Calculated properties

When the protonolysis reaction SiH<sub>2</sub>I<sub>2</sub>(g) + CH<sub>3</sub>SH(g) → SiHI<sub>2</sub>SCH<sub>3</sub>(g) + H<sub>2</sub>(g) is calculated with ωB97X-D3(BJ), the activation entropy at 298 K and 1 bar (from separated reactants, singlet path) is -162.2 J/(mol K) and the zero-point contribution to the activation enthalpy (from separated reactants, singlet path) is -3.6 kJ/mol. We ran ωB97X-D3(BJ) on the protonolysis reaction In(CH<sub>3</sub>)(NH<sub>2</sub>)<sub>2</sub>(g) + NH<sub>3</sub>(g) → In(NH<sub>2</sub>)<sub>3</sub>(g) + CH<sub>4</sub>(g) and found that its activation entropy at 298 K and 1 bar (from separated reactants, singlet path) is -146.5 J/(mol K) and its zero-point contribution to the activation enthalpy (from separated reactants, singlet path) is -5.4 kJ/mol. When the gas-phase silylation Ni(tmeda)Cl2 + SiHCl3 → Ni(SiCl3)(tmeda)Cl + HCl (tmeda: tetramethylethylenediamine) is calculated with ωB97X-D3(BJ) (ωB97X-V for some structures), the activation entropy at 298 K and 1 bar (from separated reactants, triplet path) is -180.1 J/(mol K) and the zero-point contribution to the activation enthalpy (from separated reactants, triplet path) is -9.0 kJ/mol. We ran ωB97X-D3(BJ) on the gas-phase protolysis Nb(CH3)3Cl2 + HCOOH → Nb(HCOO)(CH3)2Cl2 + CH4 and found that its activation entropy at 298 K and 1 bar (from separated reactants, singlet path) is -199.9 J/(mol K) and its zero-point contribution to the activation enthalpy (from separated reactants, singlet path) is 1.5 kJ/mol. We ran ωB97X-D3(BJ) on the gas-phase ligand exchange WH(CH3)5 + AlH3 → WH2(CH3)4 + AlH2(CH3) and found that its activation entropy at 298 K and 1 bar (from separated reactants, singlet path) is -183.1 J/(mol K) and its zero-point contribution to the activation enthalpy (from separated reactants, singlet path) is 21.4 kJ/mol. When the gas-phase oxidative addition IrCl3 + N2H4 → Ir(NH2)2Cl3 is calculated with ωB97X-D3(BJ), the activation entropy at 298 K and 1 bar (from separated reactants, triplet path) is -184.8 J/(mol K) and the zero-point contribution to the activation enthalpy (from separated reactants, triplet path) is -2.2 kJ/mol. We ran ωB97X-D3(BJ) on the vapor-phase oxidative addition (OA) step Mo(CH<sub>2</sub>CHCHCH<sub>2</sub>)<sub>2</sub> + NH<sub>3</sub> → MoH(CH<sub>2</sub>CHCHCH<sub>2</sub>)<sub>2</sub>(NH<sub>2</sub>) and found that its activation entropy at 298 K and 1 bar (from separated reactants, triplet path) is -150.8 J/(mol K) and its zero-point contribution to the activation enthalpy (from separated reactants, triplet path) is -4.6 kJ/mol. We ran ωB97X-D3(BJ) on TaI<sub>5</sub> + GeH<sub>4</sub> → TaHI<sub>4</sub> + GeH<sub>3</sub>I (gas-phase ligand exchange) and found that its activation entropy at 298 K and 1 bar (from separated reactants, singlet path) is -144.6 J/(mol K) and its zero-point contribution to the activation enthalpy (from separated reactants, singlet path) is 4.9 kJ/mol.